{"formula": "a-InGaZnO₄ (low density, 4.75 g/cc)", "case": "Zn atom (bonded to 4 O; 3.95 Å from the defect) at an O vacancy (charge +2; the missing O was bonded to 2 In and 1 Zn; nearest metals Zn at 2.4 Å, Zn at 2.8 Å, In at 2.9 Å, Ga at 3.9 Å and Zn at 4.0 Å)", "xc": "LAK on r2SCAN geometries", "remark": "such values missed their lab check; a learned potential made the glass; includes a lasting rearrangement of the glass; the sign means little, as η is near 1", "⁶⁷Zn quadrupole coupling C_Q (eQV_zz/h) [MHz]": 13.0}